First-principles data

wurtzite GaN (P63mc), O on N's site next to a vacancy of Ga, charge 0, spin 1, about Cs symmetry, nucleus: Ga with 4 N at 1.87 to 1.99 Å, 3.3 Å from the atom with the most spin, mean of 2 alike
functional: r2SCAN on HSE06 geometries
remark: the ground state is unsure
⁶⁹Ga nuclear quadrupole coupling eQV_zz/h: -22.5 MHz
spin density integrated over the atom's Voronoi cell: -0.002 electrons

aqueous [MoO2(C6H6O7)(OH)]⁻, octahedral, singlet, ligand bound by 1 alcohol O and 2 carboxyl O, protonated at carboxyl O ×2; ligand, in any protonation state: citrate
functional: ωB97M-V/SMD//B3LYP-D4 with 12 explicit outer waters
summed IAO partial charge of the outer waters: -0.10 e

anatase TiO2 with 1 Al for Ti and 1 interstitial H in 16 formula units, lowest arrangement found, stress-free, space group P1, the ideal anatase cell's axes a ≤ b
functional: r2SCAN+rVV10
remark: this method missed its lab check
soft-mode wavenumber along a: 207 cm^-1
ω_soft (E ∥ b): 256 cm^-1
soft TO mode frequency for E ∥ c: 330 cm^-1
fraction of the a-axis ionic permittivity due to the soft mode: 0.13
soft-mode fraction of the ionic dielectric constant along b: 0.29
fraction of the c-axis ionic permittivity due to the soft mode: 0.13

cubic Au (Fm-3m, no. 225), free-standing (111) slab, 0.48 nm thick,, 2 monolayers
functional: PBEsol on rescaled r2SCAN geometries
electronic density of states at the Fermi energy, N(E_F): 0.319 states/(eV atom)

NH2 adlayer on the Rh(211) surface, slab area 1.07 × 10⁻¹⁴ cm² per cell
functional: rev-vdW-DF2
surface work function at 7.5 adsorbates/nm²: 2.73 eV
average QTAIM (Bader) charge per adsorbate at 7.5 nm⁻²: -0.30 e
surface work function at 9.4 adsorbates/nm²: 2.49 eV
average QTAIM (Bader) charge per adsorbate at 9.4 nm⁻²: -0.31 e
surface work function at 11.2 adsorbates/nm²: 2.35 eV
average QTAIM (Bader) charge per adsorbate at 11.2 nm⁻²: -0.32 e

clean Ir(111), surface Ir atom (bonded to 9 Ir, and to N of the adsorbate; 0.1 Å above the adsorbate-free surface's top heavy atom; one of 2 alike) beside intact adsorbed Sn(NMe2)4, adsorbate coverage of 0.98 per nm²
functional: PBEsol ΔSCF on r2SCAN+rVV10 geometries
remark: its lab check passed, but had no case like this; partly dissociated, with a bond stretched by over 18%; at best metastable, as a reacted form is lower
Ir 4f7/2 binding energy (referenced to the Fermi level, calibrated to one measured line): 60.69 eV
Ir 4f7/2 relative binding energy (substrate line set to zero): -0.11 eV

amorphous 5:1:3 indium-gallium-zinc oxide, O atom (bonded to 1 Ga and 2 Zn; 2.44 Å from the defect) at interstitial H (charge -1; as H on metal; nearest metals Zn at 1.7 Å, Zn at 1.8 Å, Zn at 1.9 Å, In at 3.3 Å and In at 3.3 Å)
functional: r2SCAN
remark: such values missed their lab check; a learned potential made the glass; usually not the lowest form at this charge
¹⁷O quadrupolar coupling constant C_Q: 3.55 MHz
quadrupolar asymmetry parameter η_Q: 0.74

isolated neutral Ti–Pd atom pair, lowest electronic state found, relative to the separated-atom limit
functional: scalar-relativistic r2SCAN
remark: not checked against measurements
interatomic potential at 0.25 Å: 10385.4 eV
interatomic potential at 0.3 Å: 6838.2 eV
interatomic potential at 0.35 Å: 4583.7 eV
interatomic potential at 0.4 Å: 3203.6 eV
interatomic potential at 0.45 Å: 2307.8 eV
interatomic potential at 0.5 Å: 1703.1 eV

amorphous HfO2 with 6.7 OH/nm², reaction C3H7Cl2OSi* + H* → C3H8Cl2OSi at a full inhibitor layer of trichloro(propyl)silane (bound by Si(nPr)Cl3 + H* → SiC3H7Cl2* + HCl; 2.5 per nm²), 1.19 nm² of surface per supercell
functional: transition-state theory on HSE06-D3(BJ)//r2SCAN+rVV10
remark: r2SCAN+rVV10 missed its lab check on layers' densities and losses; one patch of a glass that a learned potential made
Arrhenius activation energy E_a,f of the forward step, T = 250 °C: 1.06 eV
base-10 logarithm of the forward rate constant in s⁻¹ at 250 °C: 2.4
log10 of the backward rate constant (s⁻¹) at 250 °C: 12.8
Arrhenius activation energy for desorption of the gaseous product at 250 °C: 1.49 eV
250 °C desorption rate constant of the gaseous product, as log10(k/s⁻¹): 4.5

Chevrel-phase TlMo6S8, r2SCAN-optimized geometry
functional: PBEsol + Boltzmann transport with a constant relaxation time
remark: the same calculation in r2SCAN missed its lab check on Hall coefficients for a constant mean free path
ordinary low-field Hall coefficient R_H for B ∥ a at 295 K (negative for electrons): -7.02 ×10⁻¹⁰ m³/C
low-field ordinary R_H (295 K, H ∥ c): -4.90 ×10⁻¹⁰ m³/C
295 K ordinary Hall coeff. (low field, avg. over directions, − for electrons, + for holes): -6.31 ×10⁻¹⁰ m³/C

hexagonal Ti (P6_3/mmc, no. 194), fully relaxed (0001)[2-1-10] shear deformation
functional: r2SCAN
remark: in r2SCAN the structure is unstable, or nearly so, even before it's strained
length of the most stretched Ti–Ti bond at 0% shear strain: 2.872 Å
length of the most stretched Ti–Ti bond at 1.4% shear strain: 2.889 Å
length of the most stretched Ti–Ti bond at 3.5% shear strain: 2.915 Å
length of the most stretched Ti–Ti bond at 7% shear strain: 2.961 Å
length of the most stretched Ti–Ti bond at 10.5% shear strain: 3.010 Å
length of the most stretched Ti–Ti bond at 14% shear strain: 3.064 Å

Σ99 (557)[1-10] symmetric tilt grain boundary in diamond-cubic Ge
functional: HSE06
remark: not checked against measurements; a lower structure may exist; may depend on the cell's size
grain boundary energy per unit area: 0.386 J m⁻²

polar orthorhombic Hf0.5Zr0.5O2 (space group 29) with a cation-site Ge fraction of 6.25%, (001) thin film under +1% epitaxial strain, equal biaxial, one Hf15Zr15Ge2O64 SQS supercell, single-domain, Cartesian 1 along the longest lattice vector of the polar cell, 3 along +P with fluorite as the zero of polarization
functional: r2SCAN+rVV10
remark: not checked against measurements
substrate-clamped piezoelectric constant d33,f in the out-of-plane direction: -5.61 pm/V

substitutional W at the Ni site 1.6 Å below the Ni/Si-terminated NiSi(010) surface, axes chosen so that b < a < c
functional: r2SCAN+rVV10 on rescaled rev-vdW-DF2 geometries
remark: the same calculation in rev-vdW-DF2 missed its lab check on pure metals
E_f(W_Ni) vs. solid W and FM bulk Ni: 1.64 eV
E_segr from a like site at 5.0 Å depth to this site (negative if exothermic): -0.69 eV

bare Cu(111), reaction HexSH → SH* + C6H13* (HexSH = hexanethiol), 0.88 nm² cell
functional: optB88-vdW//r2SCAN+rVV10
remark: r2SCAN+rVV10 missed its lab check on barriers; crowded by its periodic images
activation energy from the adsorbed state: 1.05 eV
transition-state energy referenced to the reactants at infinite separation: -0.17 eV

monoclinic HfZrO4 (P2_1, no. 4), Mg_i, ordered phase of the alloy
functional: HSE06
remark: a lower state may be missing; a charge may not be stable; this method missed its lab check on levels
zero-phonon line (ZPL) for hole capture at q = +1: 4.80 eV
Franck-Condon shift d_FC for capture of a hole by a center of charge +1: 1.03 eV
PL band maximum ħω_max for radiative capture of a VBM hole in charge state +1: 3.77 eV
300 K emission peak width (FWHM) for capture of a VBM hole by the +1 charge state: 0.65 eV